r2SCAN+rVV10 predicts that the ligand transfer F* + Hhfac → hfac* + HF, which hands hfac to a top Si atom (originally bonded to 3 O and 1 F) on amorphous SiO2 with 4.1 F per nm² (1.45 nm² cell) (remark: not checked against measurements; one patch of a glass that a learned potential made) has an adsorption energy before reaction (negative if bound) of -0.69 eV, a reaction energy (from the separated reactants to the separated products) of 0.80 eV, a reaction energy (from the separated reactants to the adsorbed products, before desorption) of 0.43 eV and a desorption energy of the gaseous product of 0.37 eV. r2SCAN+rVV10 gives the reaction OH* + MeSO3H → O3SMe* + H2O (surface group's replacement) on hydroxyl-covered β-Ga₂O₃(010) surface bearing 5.8 terminal and 5.8 bridging OH groups nm⁻² (lateral cell area of 1.37 nm²) (remark: not checked against measurements; no saddle was found; the barrier from the intact adsorbed state is unknown) an activation barrier (from the start of the path) of 0.00 eV and an overall barrier (largest rise from any state to a later one, desorption included) of 0.84 eV.